When BaCaIr₂N₂ (P-4m2) is calculated with PET-MAD-S 1.6 (machine-learned potential), the volume per atom is 18.9 Å3/atom.
We ran r2SCAN on ordered MgS₀.₅Se₀.₅ (P-4m2) (-2.4% uniaxial deformation along [001]) and found that its volume per atom is 24.2 Å3/atom.
When chalcopyrite copper gallium telluride (I-42d) is calculated with r2SCAN, the volume per atom is 27.3 Å3/atom.
We ran SG4 on PbZn4S2Se3 (R3m) and found that its volume per atom is 23.6 Å3/atom.
When Lu₂ScSn₃O₆ (C2/m) is calculated with SevenNet-l3i5 (machine-learned potential), the volume per atom is 16.0 Å3/atom.
We ran PBEsol+D3 on In₂Ga₂AsP₂Sb (P2) (pressure: 2 GPa) and found that its volume per atom is 24.6 Å3/atom.
When ordered Mg₁.₇₅Zn₀.₂₅Sn (P-43m) is calculated with PBEsol, the volume per atom is 25.0 Å3/atom.
We ran vdW-DF2 on NbAgAu₃ (Cm) and found that its volume per atom is 19.8 Å3/atom.
We ran BLYP on LaAgAlSi₂ (I4mm) and found that its volume per atom is 21.9 Å3/atom.
We ran r2SCAN+D3(BJ) on LaInSeS (Pm) and found that its volume per atom is 25.2 Å3/atom.
We ran WC on B2 IrAl (Pm-3m) and found that its volume per atom is 13.5 Å3/atom.
We ran rVV10 on Hf2ZrSnSe8 (C2/m) and found that its volume per atom is 26.4 Å3/atom.